Calculated properties

Compound, Symmetry, System, Functional, Result
α-WP2, -, "aluminum atom occupying a tungsten lattice site (AlW), site fraction 1/12", HSE06, density of states within about 0.4 eV of the Fermi level 0.198 states/eV per atom
TlIn7Te4, "Cm, #8", -, PBEsol, density of states within about 0.4 eV of the Fermi level 0.322 states/eV per atom; energy of mixing from In2Te and Tl2Te in the P63/mmc structure 2.612 meV/atom
TiTa2Mo5, I4/mmm, "neutral Ti-on-Mo antisite (next to 8 Mo), 32-atom cell", PBEsol, density of states within about 0.4 eV of the Fermi level 0.872 states/eV per atom
NbRh, "P4/mmm, #123", -, HSEsol, density of states within about 0.4 eV of the Fermi level 0.732 states/eV per atom